First-principles data

Sr2CuO2Cl (R-3m)
functional: HSE06
electronic dielectric constant: 3.22
real part of the refractive index: 1.79
Δn: 0.072
reflectivity below the band gap: 0.081
clamped-ion polarisability: 12.9 Å³ per formula unit

lithium barium tantalum nitride (Li3Ba2TaN4) (C2/c)
functional: HSE06
electronic dielectric constant: 5.09
real part of the refractive index: 2.26
Δn: 0.038
reflectivity below the band gap: 0.149
clamped-ion polarisability: 21.2 Å³ per formula unit

calcium molybdenum oxide (CaMo2O4) (Fd-3m)
functional: PBEsol+U
electronic dielectric constant: 4.48
lattice contribution to the static dielectric constant: 4.91
real part of the refractive index: 2.12
Δn: 0.000
reflectivity below the band gap: 0.128
clamped-ion polarisability: 12.1 Å³ per formula unit

BaMo2O4(PO4)2 (P21/c)
functional: HSE06
electronic dielectric constant: 3.20
real part of the refractive index: 1.79
Δn: 0.114
reflectivity below the band gap: 0.080
clamped-ion polarisability: 23.2 Å³ per formula unit